DFT results

[r2SCAN meta-GGA] TlSn2Se2Cl (Pmn21): density-of-states mass of the electrons = 0.46 mₑ, electron mass in the lightest direction = 0.15 mₑ, electron mass in the heaviest direction = 1.60 mₑ, electrons' distance to the next band at their edge = 0.31 eV, density-of-states mass of the holes = 0.78 mₑ, hole mass in the lightest direction = 0.14 mₑ
[optB86b-vdW] Ba2MoO5 (P4mm): net magnetic moment = 0.00 μB per atom